Calculated properties

Ag2AuPt (Pmm2, orthorhombic), neutral silver vacancy (next to 6 Ag, 4 Au and 2 Pt), relative to the pure elements, supercell of 32 atoms
functional: DFT-PBEsol
formation energy E_f: 1.1 eV

SrIr2Si2 (I4/mmm), neutral Ir vacancy, 25-atom cell, from the pure elements
functional: hybrid DFT (HSE06)
remark: doubtful: it includes the strain energy of another functional's geometry
formation energy E_f: 2.8 eV

AlAg6Mg (P4/mmm, tetragonal), neutral magnesium antisite on the aluminum site, relative to the pure elements, supercell of 32 atoms
functional: hybrid DFT (HSE06)
remark: doubtful: it includes the strain energy of another functional's geometry
formation energy E_f: -0.3 eV

HfGe2SiO8 (Pm, monoclinic), neutral germanium vacancy (site 1 of 2), relative to the pure elements, supercell of 48 atoms
functional: DFT-PBEsol
remark: doubtful
formation energy E_f: 11.5 eV

Ag2Mo5 (I4/mmm, tetragonal), neutral molybdenum antisite on the silver site, supercell size: 35 atoms, chemical potential limit: Ag-rich
functional: PET-MAD-S 1.6 (machine-learned potential)
formation energy E_f: -0.7 eV

Zr2Cu2GeSiSb2 (P-4m2), neutral Cu-on-Si antisite, 32-atom cell, from the pure elements
functional: hybrid DFT (HSE06)
remark: doubtful: it includes the strain energy of another functional's geometry
formation energy E_f: 1.0 eV

InNa3Cl6 (P-31c, trigonal), neutral sodium vacancy (site 2 of 2), relative to the pure elements, supercell of 40 atoms
functional: hybrid DFT (HSE06)
remark: doubtful: it includes the strain energy of another functional's geometry
formation energy E_f: 5.8 eV

Ru6NbTa2Ti3 (P4mm, tetragonal), neutral tantalum vacancy (next to 8 Ru, 4 Ta and 2 Ti), relative to the pure elements, supercell of 24 atoms
functional: SevenNet-0 (machine-learned potential)
formation energy E_f: 1.9 eV

AlMoV6 (Pm-3, cubic), neutral aluminum vacancy, relative to the pure elements, supercell of 32 atoms
functional: DFT-PBEsol
formation energy E_f: 4.2 eV

Al2Ni3Co2 (C2/m, monoclinic), neutral nickel vacancy (next to 4 Al, 5 Co and 3 Ni), relative to the pure elements, supercell of 28 atoms
functional: BEEF-vdW
remark: doubtful: it includes the strain energy of another functional's geometry
formation energy E_f: 1.5 eV

In2CdGeO6 (R3, rhombohedral), neutral indium vacancy (site 1 of 2), relative to the pure elements, supercell of 40 atoms
functional: SOGGA
remark: doubtful: it includes the strain energy of another functional's geometry
formation energy E_f: 8.2 eV

CdPb2Se3 (P-3m1, trigonal), neutral lead antisite on the cadmium site, relative to the pure elements, supercell of 24 atoms
functional: hybrid DFT (HSE06)
formation energy E_f: 0.1 eV

Ni3Pt4CoSi8 (Pm, monoclinic), neutral cobalt antisite on the platinum site (site 4 of 4), relative to the pure elements, supercell of 32 atoms
functional: hybrid DFT (HSE06)
remark: doubtful: it includes the strain energy of another functional's geometry
formation energy E_f: 1.0 eV

V2NbTa3C6 (P3m1, trigonal), neutral carbon vacancy (site 6 of 6), relative to the pure elements, supercell of 48 atoms
functional: MS-PBEl
remark: doubtful: it includes the strain energy of another functional's geometry
formation energy E_f: -0.2 eV

SnAu3Ag (C2/c, monoclinic), neutral tin vacancy, relative to the pure elements, supercell of 30 atoms
functional: hybrid DFT (HSE06)
remark: doubtful: it includes the strain energy of another functional's geometry
formation energy E_f: 0.6 eV

CrK3H6 (Fm-3m, cubic), neutral potassium vacancy (6-fold site), relative to the pure elements, supercell of 40 atoms
functional: hybrid DFT (HSE06)
remark: doubtful: it includes the strain energy of another functional's geometry
formation energy E_f: 2.9 eV